Calculated properties

Crystal, Space group, System, Method, Remark, Result
rhombohedral CaSrNI, "R3m, #160", -, r2SCAN, -, density 4.471 g/cm³; mean distance to the nearest neighbour 2.756 Å; lattice constant a 3.913 Å; lattice constant c 22.57 Å; mean distance from the I site to its 6 nearest neighbours 3.372 Å
rock-salt zirconium nitride, "Fm-3m, #225", -, PBEsol, without LO-TO splitting, highest zone-center phonon 501 cm⁻¹
NbAl, Fd-3m, on the lattice of WAl, HSE12, -, theoretical band gap 0.00 eV
Ga2Al2S2Te3Se, P1, -, r2SCAN, -, electron effective mass 0.49 electron masses
SbAlF6, R-3, -, PBEsol, without LO-TO splitting, highest zone-center phonon 589 cm⁻¹
monoclinic ZnNaRbS2, "C2/c, #15", -, r2SCAN, -, lattice constant a 8.077 Å; lattice constant b 11.72 Å; lattice constant c 6.423 Å; density 3.112 g/cm³; mean distance to the nearest neighbour 2.626 Å; β of the conventional cell 123.4 °
Na3InI2Cl4, P-1, -, HSE06, doubtful: it includes the strain energy of another functional's geometry, energy of mixing from Na3InCl6 and Na3InI6 in the R-3 structure 18.67 meV/atom
tetragonal LiRh2Ti, "P4/mmm, #123", fixed TiRh2Zn cell, PBEsol, -, "density of states within about 0.2 eV of the Fermi level 0.437 states/eV per atom; mean Fermi velocity 5.428 10⁵ m/s; Drude plasma energy (mean over directions) 5.349 eV; Drude plasma energy (in the basal plane) 5.303 eV; Drude plasma energy (along c) 5.438 eV; resistivity times mean free path, ρλ (mean over directions) 10.65 10⁻¹⁶ Ω m²"
orthorhombic SnCu2Au, "Amm2, #38", -, r2SCAN, -, volume 16.0 Å³ per atom
rhombohedral SrRaSe2, "R-3m, #166", -, PBEsol, -, formation energy -1.98 eV per atom
BaSrZn2In2, P-3m1, -, SG4, -, lowest optical phonon at the zone centre (negative if imaginary) 58.30 cm⁻¹
trigonal PbSrTeO6, "P312, #149", "+3% shear, axes [0001] and [11-20]", r2SCAN0, -, theoretical smallest direct gap 4.469 eV
NbRh2Al, P4/mmm, -, HSE06, -, theoretical band gap 0.00 eV
tetragonal cadmium germanium nitride, "I-42d, #122", -, PBEsol on HSE06 bands with spin–orbit coupling, -, electron mobility at 300 K (mean over directions) 857.9 cm²/(V s); electron mobility at 300 K (in the basal plane) 880.8 cm²/(V s); electron mobility at 300 K (along c) 812.2 cm²/(V s); hole mobility at 300 K (mean over directions) 27.76 cm²/(V s); hole mobility at 300 K (in the basal plane) 25.02 cm²/(V s)
monoclinic ScLuSe2O6F2, "Pm, #6", -, r2SCAN, -, electron effective mass 2.14 electron masses
ZrNi6Al, P4/mmm, -, PBEsol, -, formation energy -0.47 eV per atom
monoclinic InSbTe4, "C2/m, #12", -, PBEsol, without LO-TO splitting, highest zone-center phonon 141 cm⁻¹
tetragonal PbSrCl4, "P4/mmm, #123", -, optB88-vdW, -, elastic constant C13 22.71 GPa; elastic constant C33 69.83 GPa; elastic constant C44 7.58 GPa; Poisson's ratio (Hill average) 0.355; longitudinal speed of sound in a polycrystal 3.627 km/s; transverse speed of sound in a polycrystal 1.722 km/s
rhombohedral scandium(III) telluride, "R-3c, #167", -, LDA, -, lowest optical phonon at the zone centre (negative if imaginary) 56.98 cm⁻¹
hexagonal CaBaSe2, "P63/mmc, #194", -, HSE06+BSE, -, binding energy of the lowest direct exciton 0.432 eV; refractive index at 589 nm with excitons 2.591
VAu, Pmma, -, LDA, -, volume 14.6 Å³ per atom
orthorhombic TaLi3Se2Te2, "Cmm2, #35", -0.75% uniaxial deformation along [010], HSE06, -, theoretical smallest direct gap 3.121 eV
Mo2Si, I4/mcm, -, HSE06, -, density of states within about 0.4 eV of the Fermi level 0.554 states/eV per atom; highest zone-centre vibration of the computed cell 474.9 cm⁻¹
cubic Ti2MgO4, -, "uniaxial ε_[001] = +2%, ε⊥ = 0", PBEsol+DMFT, -, largest lasting moment of a d shell in the paramagnet 0.423 μB; largest instantaneous moment of a d shell 1.346 μB; mass enhancement of the quasiparticles 1.794
hexagonal CuLaSb, "P-6m2, #187", fixed LaPtSb cell, r2SCAN, -, "density of states within about 0.2 eV of the Fermi level 0.781 states/eV per atom; mean Fermi velocity 3.195 10⁵ m/s; Drude plasma energy (mean over directions) 3.216 eV; Drude plasma energy (in the basal plane) 3.365 eV; Drude plasma energy (along c) 2.895 eV; resistivity times mean free path, ρλ (mean over directions) 17.81 10⁻¹⁶ Ω m²"
h-boron nitride, "P63/mmc, #194", "+4.5% shear, axes [0001] and [1-100]", rev-vdW-DF2, -, energy relative to the unstrained cell 0.297 meV/atom; shear stress 0.243 GPa
tetragonal AlInScHf, "I4/mmm, #139", -, PET-OMat-S (machine-learned potential), -, shear modulus (Hill average) 42.46 GPa; Young's modulus (Hill average) 108.9 GPa; elastic constant C11 132.9 GPa; elastic constant C12 51.58 GPa; elastic constant C13 66.52 GPa; elastic constant C33 115.3 GPa
tetragonal Cd2NiCo, "P4/mmm, #123", -, optB88-vdW, without LO-TO splitting, highest zone-center phonon 216 cm⁻¹
tetragonal TaMgSb, "P4/nmm, #129", fixed MgHfSb cell, HSE06, -, density of states within about 0.2 eV of the Fermi level 0.397 states/eV per atom
Cd5OS4, I-4m2, -, LDA, -, bulk modulus 77 GPa
orthorhombic RhMo3, "Immm, #71", -, optB88-vdW, -, formation energy 0.08 eV per atom
orthorhombic SnHfGe2O8, "Cmm2, #35", -, r2SCAN, -, lattice constant a 6.487 Å; lattice constant b 6.533 Å; lattice constant c 6.112 Å; density 7.314 g/cm³; mean distance to the nearest neighbour 1.924 Å